Relaxed structures from a DFT study of these cases, among others:
- a parallel bilayer of CaI2 in AbC AbC stacking; sites lettered from the bottom, anions in capitals
- a parallel bilayer of CaI2 in AbC BcA stacking; sites lettered from the bottom, anions in capitals
- a parallel bilayer of CaI2 midway between AbC AbC and AbC BcA stacking; sites lettered from the bottom, anions in capitals
- a parallel bilayer of CaI2 in AbC CaB stacking; sites lettered from the bottom, anions in capitals
- a parallel bilayer of CaI2 sliding from AbC AbC to AbC BcA stacking; sites lettered from the bottom, anions in capitals
- a parallel bilayer of CaI2 with its upper layer shifted 1/6 of the cell's long diagonal from AbC CaB stacking; sites lettered from the bottom, anions in capitals
- a parallel bilayer of CaI2 with its upper layer shifted 5/12 of the cell's long diagonal from AbC CaB stacking; sites lettered from the bottom, anions in capitals
- a parallel bilayer of CaI2 with its upper layer shifted 7/12 of the cell's long diagonal from AbC CaB stacking; sites lettered from the bottom, anions in capitals

They can include metastable forms, forms that only their symmetry keeps from distorting, and reference structures, such as a clean host or a free molecule. Many lattices were held, and may come from another functional.

A free-standing sheet (2 Ca and 4 I atoms), relaxed in r2SCAN+rVV10:
6
Lattice="3.8782 -2.2391 0 3.8782 2.2391 0 0 0 25" pbc="T T F"
I 0 0 6.821
Ca 2.585 0 8.599
I 5.171 0 10.377
I 5.171 0 14.623
Ca 0 0 16.401
I 2.585 0 18.179

A free-standing sheet (2 Ca and 4 I atoms), relaxed in r2SCAN+rVV10 with the layers' lateral shift held:
6
Lattice="3.8782 -2.2391 0 3.8782 2.2391 0 0 0 25" pbc="T T F"
I 0.007 0 6.975
Ca 2.588 0 8.752
I 5.162 0 10.529
I 6.473 0 14.471
Ca 1.29 0 16.248
I 3.872 0 18.025

A free-standing sheet (2 Ca and 4 I atoms), relaxed in r2SCAN+rVV10:
6
Lattice="3.8782 -2.2391 0 3.8782 2.2391 0 0 0 25" pbc="T T F"
I 0 0 7.216
Ca 2.585 0 8.993
I 5.171 0 10.77
I 0 0 14.23
Ca 2.585 0 16.007
I 5.171 0 17.784

A free-standing sheet (2 Ca and 4 I atoms), relaxed in r2SCAN+rVV10 with the layers' lateral shift held:
6
Lattice="3.8782 -2.2391 0 3.8782 2.2391 0 0 0 25" pbc="T T F"
I 7.752 0 7.171
Ca 2.584 0 8.948
I 5.176 0 10.725
I 0.641 0 14.275
Ca 3.233 0 16.052
I 5.821 0 17.829

A free-standing sheet (2 Ca and 4 I atoms), relaxed in r2SCAN+rVV10 with the layers' lateral shift held:
6
Lattice="3.8782 -2.2391 0 3.8782 2.2391 0 0 0 25" pbc="T T F"
I -0.001 0 7.133
Ca 2.585 0 8.91
I 5.172 0 10.688
I 1.292 0 14.312
Ca 3.879 0 16.09
I 6.464 0 17.867

A free-standing sheet (2 Ca and 4 I atoms), relaxed in r2SCAN+rVV10 with the layers' lateral shift held:
6
Lattice="3.8782 -2.2391 0 3.8782 2.2391 0 0 0 25" pbc="T T F"
I 0.003 0 7.159
Ca 2.587 0 8.935
I 5.167 0 10.712
I 1.943 0 14.288
Ca 4.524 0 16.065
I 7.107 0 17.841

A free-standing sheet (2 Ca and 4 I atoms), relaxed in r2SCAN+rVV10:
6
Lattice="3.8782 -2.2391 0 3.8782 2.2391 0 0 0 25" pbc="T T F"
I 0 0 7.196
Ca 2.585 0 8.973
I 5.171 0 10.75
I 2.585 0 14.25
Ca 5.171 0 16.027
I 0 0 17.804

A free-standing sheet (2 Ca and 4 I atoms), relaxed in r2SCAN+rVV10 with the layers' lateral shift held:
6
Lattice="3.8782 -2.2391 0 3.8782 2.2391 0 0 0 25" pbc="T T F"
I 7.75 0 6.972
Ca 2.583 0 8.75
I 5.18 0 10.527
I 3.869 0 14.473
Ca 6.466 0 16.25
I 1.299 0 18.028

A free-standing sheet (2 Ca and 4 I atoms), relaxed in rev-vdW-DF2:
6
Lattice="3.8627 -2.2301 0 3.8627 2.2301 0 0 0 25" pbc="T T F"
I 0 0 6.856
Ca 2.575 0 8.637
I 5.15 0 10.419
I 5.15 0 14.581
Ca 0 0 16.363
I 2.575 0 18.144

A free-standing sheet (2 Ca and 4 I atoms), relaxed in rev-vdW-DF2 with the layers' lateral shift held:
6
Lattice="3.8627 -2.2301 0 3.8627 2.2301 0 0 0 25" pbc="T T F"
I 0.007 0 6.998
Ca 2.578 0 8.778
I 5.14 0 10.56
I 6.448 0 14.44
Ca 1.285 0 16.222
I 3.855 0 18.002

A free-standing sheet (2 Ca and 4 I atoms), relaxed in rev-vdW-DF2:
6
Lattice="3.8627 -2.2301 0 3.8627 2.2301 0 0 0 25" pbc="T T F"
I 0 0 7.232
Ca 2.575 0 9.012
I 5.15 0 10.794
I 0 0 14.206
Ca 2.575 0 15.988
I 5.15 0 17.768

A free-standing sheet (2 Ca and 4 I atoms), relaxed in rev-vdW-DF2 with the layers' lateral shift held:
6
Lattice="3.8627 -2.2301 0 3.8627 2.2301 0 0 0 25" pbc="T T F"
I 7.721 0 7.191
Ca 2.574 0 8.971
I 5.156 0 10.752
I 0.638 0 14.248
Ca 3.22 0 16.029
I 5.799 0 17.809

A free-standing sheet (2 Ca and 4 I atoms), relaxed in rev-vdW-DF2 with the layers' lateral shift held:
6
Lattice="3.8627 -2.2301 0 3.8627 2.2301 0 0 0 25" pbc="T T F"
I 7.725 0 7.15
Ca 2.575 0 8.93
I 5.151 0 10.712
I 1.286 0 14.288
Ca 3.863 0 16.07
I 6.439 0 17.85

A free-standing sheet (2 Ca and 4 I atoms), relaxed in rev-vdW-DF2 with the layers' lateral shift held:
6
Lattice="3.8627 -2.2301 0 3.8627 2.2301 0 0 0 25" pbc="T T F"
I 0.003 0 7.178
Ca 2.576 0 8.958
I 5.146 0 10.739
I 1.935 0 14.261
Ca 4.505 0 16.042
I 7.079 0 17.822

A free-standing sheet (2 Ca and 4 I atoms), relaxed in rev-vdW-DF2:
6
Lattice="3.8627 -2.2301 0 3.8627 2.2301 0 0 0 25" pbc="T T F"
I 0 0 7.211
Ca 2.575 0 8.991
I 5.15 0 10.772
I 2.575 0 14.228
Ca 5.15 0 16.009
I 0 0 17.789

A free-standing sheet (2 Ca and 4 I atoms), relaxed in rev-vdW-DF2 with the layers' lateral shift held:
6
Lattice="3.8627 -2.2301 0 3.8627 2.2301 0 0 0 25" pbc="T T F"
I 7.719 0 6.994
Ca 2.573 0 8.775
I 5.16 0 10.557
I 3.853 0 14.443
Ca 6.44 0 16.225
I 1.294 0 18.006

A free-standing sheet (2 Ca and 4 I atoms), relaxed in optB86b-vdW:
6
Lattice="3.8509 -2.2233 0 3.8509 2.2233 0 0 0 25" pbc="T T F"
I 0 0 6.857
Ca 2.567 0 8.642
I 5.135 0 10.429
I 5.135 0 14.571
Ca 0 0 16.358
I 2.567 0 18.143

A free-standing sheet (2 Ca and 4 I atoms), relaxed in optB86b-vdW with the layers' lateral shift held:
6
Lattice="3.8509 -2.2233 0 3.8509 2.2233 0 0 0 25" pbc="T T F"
I 0.008 0 6.996
Ca 2.57 0 8.781
I 5.124 0 10.568
I 6.429 0 14.432
Ca 1.281 0 16.219
I 3.843 0 18.004

A free-standing sheet (2 Ca and 4 I atoms), relaxed in optB86b-vdW:
6
Lattice="3.8509 -2.2233 0 3.8509 2.2233 0 0 0 25" pbc="T T F"
I 0 0 7.223
Ca 2.567 0 9.008
I 5.135 0 10.794
I 0 0 14.206
Ca 2.567 0 15.992
I 5.135 0 17.777

A free-standing sheet (2 Ca and 4 I atoms), relaxed in optB86b-vdW with the layers' lateral shift held:
6
Lattice="3.8509 -2.2233 0 3.8509 2.2233 0 0 0 25" pbc="T T F"
I 7.697 0 7.183
Ca 2.566 0 8.968
I 5.141 0 10.754
I 0.636 0 14.246
Ca 3.211 0 16.032
I 5.781 0 17.817

A free-standing sheet (2 Ca and 4 I atoms), relaxed in optB86b-vdW with the layers' lateral shift held:
6
Lattice="3.8509 -2.2233 0 3.8509 2.2233 0 0 0 25" pbc="T T F"
I 0 0 7.145
Ca 2.567 0 8.931
I 5.135 0 10.717
I 1.283 0 14.283
Ca 3.851 0 16.069
I 6.419 0 17.855

A free-standing sheet (2 Ca and 4 I atoms), relaxed in optB86b-vdW with the layers' lateral shift held:
6
Lattice="3.8509 -2.2233 0 3.8509 2.2233 0 0 0 25" pbc="T T F"
I 0.003 0 7.171
Ca 2.568 0 8.956
I 5.131 0 10.742
I 1.929 0 14.258
Ca 4.492 0 16.044
I 7.057 0 17.829

A free-standing sheet (2 Ca and 4 I atoms), relaxed in optB86b-vdW:
6
Lattice="3.8509 -2.2233 0 3.8509 2.2233 0 0 0 25" pbc="T T F"
I 0 0 7.205
Ca 2.567 0 8.99
I 5.135 0 10.776
I 2.567 0 14.224
Ca 5.135 0 16.01
I 0 0 17.795

A free-standing sheet (2 Ca and 4 I atoms), relaxed in optB86b-vdW with the layers' lateral shift held:
6
Lattice="3.8509 -2.2233 0 3.8509 2.2233 0 0 0 25" pbc="T T F"
I 7.694 0 6.993
Ca 2.565 0 8.778
I 5.145 0 10.565
I 3.841 0 14.435
Ca 6.421 0 16.222
I 1.291 0 18.007

A free-standing sheet (2 Ca and 4 I atoms), relaxed in LDA:
6
Lattice="3.7663 -2.1744 0 3.7663 2.1744 0 0 0 25" pbc="T T F"
I 0 0 6.956
Ca 2.511 0 8.715
I 5.022 0 10.476
I 5.022 0 14.524
Ca 0 0 16.285
I 2.511 0 18.044

A free-standing sheet (2 Ca and 4 I atoms), relaxed in LDA with the layers' lateral shift held:
6
Lattice="3.7663 -2.1744 0 3.7663 2.1744 0 0 0 25" pbc="T T F"
I 0.004 0 7.094
Ca 2.512 0 8.853
I 5.016 0 10.615
I 6.283 0 14.385
Ca 1.254 0 16.147
I 3.762 0 17.906

A free-standing sheet (2 Ca and 4 I atoms), relaxed in LDA:
6
Lattice="3.7663 -2.1744 0 3.7663 2.1744 0 0 0 25" pbc="T T F"
I 0 0 7.353
Ca 2.511 0 9.112
I 5.022 0 10.875
I 0 0 14.125
Ca 2.511 0 15.888
I 5.022 0 17.647

A free-standing sheet (2 Ca and 4 I atoms), relaxed in LDA with the layers' lateral shift held:
6
Lattice="3.7663 -2.1744 0 3.7663 2.1744 0 0 0 25" pbc="T T F"
I 7.529 0 7.303
Ca 2.51 0 9.062
I 5.026 0 10.825
I 0.623 0 14.175
Ca 3.14 0 15.938
I 5.653 0 17.697

A free-standing sheet (2 Ca and 4 I atoms), relaxed in LDA with the layers' lateral shift held:
6
Lattice="3.7663 -2.1744 0 3.7663 2.1744 0 0 0 25" pbc="T T F"
I -0.001 0 7.262
Ca 2.511 0 9.021
I 5.022 0 10.783
I 1.255 0 14.217
Ca 3.766 0 15.979
I 6.278 0 17.738

A free-standing sheet (2 Ca and 4 I atoms), relaxed in LDA with the layers' lateral shift held:
6
Lattice="3.7663 -2.1744 0 3.7663 2.1744 0 0 0 25" pbc="T T F"
I 0.002 0 7.288
Ca 2.512 0 9.047
I 5.019 0 10.809
I 1.886 0 14.191
Ca 4.393 0 15.953
I 6.903 0 17.712

A free-standing sheet (2 Ca and 4 I atoms), relaxed in LDA:
6
Lattice="3.7663 -2.1744 0 3.7663 2.1744 0 0 0 25" pbc="T T F"
I 0 0 7.326
Ca 2.511 0 9.085
I 5.022 0 10.848
I 2.511 0 14.152
Ca 5.022 0 15.915
I 0 0 17.674

A free-standing sheet (2 Ca and 4 I atoms), relaxed in LDA with the layers' lateral shift held:
6
Lattice="3.7663 -2.1744 0 3.7663 2.1744 0 0 0 25" pbc="T T F"
I 7.528 0 7.091
Ca 2.509 0 8.85
I 5.027 0 10.612
I 3.761 0 14.388
Ca 6.279 0 16.15
I 1.26 0 17.909

A free-standing sheet (2 Ca and 4 I atoms), relaxed in r2SCAN+rVV10 with the layers' lateral shift held:
6
Lattice="3.8782 -2.2391 0 3.8782 2.2391 0 0 0 25" pbc="T T F"
I 3.878 2.231 7.066
Ca 2.585 -0.003 8.844
I 5.172 0.01 10.621
I 1.292 0.55 14.379
Ca 3.878 0.562 16.156
I 6.464 0.567 17.934
